First-principles data

Within ωB97M-V//ωB97X-D3(BJ), gaseous Pd(OH)(dmap)⁻ (anion of: (1-dimethylamino-2-propoxo)(hydroxo)palladium) is found to have a ground-state 2S + 1 value of 2.

gaseous Pt(CH3O)2F4 was studied in ωB97M-V//ωB97X-D3(BJ), where its 2S + 1 of the lowest-energy spin state equals 3.

gaseous Ru(CO)2(tBu-dad)⁻ (anion of: dicarbonyl(1,4-di-tert-butyl-1,4-diazabutadiene)ruthenium) was studied in ωB97M-V//ωB97X-D3(BJ), where its ground-state 2S + 1 value equals 2.